Simulation summary

Q: What does PBEsol give for a neutral barium vacancy defect (site 1 of 2) in Ba₃FeSn₂O₉ (barium iron tin oxide) (space group P3̄m1) (30-atom cell, from the pure elements)?
A: The formation energy is 8.2 eV.